With r²SCAN, we obtain for monoclinic InAlGa4Sc2O12 [C2, no. 5] a unit-cell parameter a of 9.660 Å, a b lattice parameter of 9.052 Å, a length of lattice vector c of 5.308 Å, a D_calc of 5.092 g cm⁻³, an average nearest-neighbor distance of 1.882 Å and a ∠(a, c) of the conventional cell of 99.17 deg.